The band of the antisymmetric Hf-Cl stretch of Cl bonded to Hf (mixed with the torsion of OH bonded to Si; one mode per cell) at the reacting site before the step O-HfCl3* + N2H4 → O-HfCl2(NHNH2)* + HCl (earlier: HfCl4 binds at O-H and loses Cl as HCl) on low-cristobalite SiO2(101) (single-silanol coverage: 4.9 nm⁻²) (cell area 1.6 nm²) was studied in DFT (PBEsol) (remark: not checked against measurements; less sure, as it couples to atoms that were held), where its infrared band strength per cell for out-of-plane polarisation equals 3.2 km/mol.
The band of the rock of CH3 bonded to N (mixed with the rock of CH3 bonded to C; the lower in wavenumber of 2 such; 6 modes per cell) at the reacting site after the step Si-H* + Hf(NEtMe)4 → Si-Hf(NEtMe)3* + HNEtMe on Si(111) with each topmost Si atom capped by a single H (cell area 1.2 nm²) was studied in DFT (PBEsol) (remark: not checked against measurements; the product may have lower forms), where its infrared band strength per cell for out-of-plane polarisation equals 8.0 km/mol.